Within OFR2, the (110) surface plane of HfTi4C5 [No. 139] (t_film = 8.7 Å) (remark: doubtful: it includes the strain energy of another functional's geometry) is found to have a surface energy per unit area of 1.80 J m⁻². Within DFT-HSE06, the (100) surface plane of tetragonal molybdenum digermanide (t_film = 9.9 Å) (remark: doubtful: it includes the strain energy of another functional's geometry) is found to have a surface energy per unit area of 2.34 J m⁻². Within optB86b-vdW, the (100) surface plane of D022 WNi3 (t_film = 3.5 Å) (remark: doubtful: it includes the strain energy of another functional's geometry) is found to have a surface energy per unit area of 3.00 J m⁻². The (010) surface plane of La5Ag4 [No. 12] (t_film = 4.0 Å) was studied in HSE03 (remark: doubtful: it includes the strain energy of another functional's geometry), where its surface energy per unit area equals 0.81 J m⁻². Within r²SCAN+SOC, the (10-10) surface plane of MgHfSn2 [No. 166] (t_film = 8.6 Å) (remark: doubtful: it includes the strain energy of another functional's geometry) is found to have a surface energy per unit area of 0.87 J m⁻². Within MEAM (force field), the (001) surface plane of Pt2Cu5 [No. 15] (t_film = 17.0 Å) is found to have a surface energy per unit area of 1.87 J m⁻². The (111) surface plane of K2Po (potassium polonide) [No. 225] (t_film = 9.6 Å) was studied in DFT-HSE06, where its surface energy per unit area equals 0.13 J m⁻². The (100) surface plane of CdSn4Te5 [No. 139] (t_film = 8.8 Å) was studied in PET-OMat-S (machine-learned potential), where its surface energy per unit area equals 0.13 J m⁻². The (100) surface plane of Ni7GaAs2 [No. 139] (t_film = 3.6 Å) was studied in DFT (LDA) (remark: doubtful: it includes the strain energy of another functional's geometry), where its surface energy per unit area equals 1.96 J m⁻². Within PET-OMAD-S (machine-learned potential), the (100) surface of Sr2Pd4As3 [I-4m2] (6.4 Å film) is found to have a surface energy per unit area of 1.05 J m⁻². Within DFT-PBEsol, the (110) surface plane of Co3Cu [No. 123] (t_film = 7.0 Å) is found to have a surface energy per unit area of 2.59 J m⁻². The (110) surface plane of Sr4Mg3Al [No. 123] (t_film = 14.3 Å) was studied in DFT-r2SCAN, where its surface energy per unit area equals 0.55 J m⁻².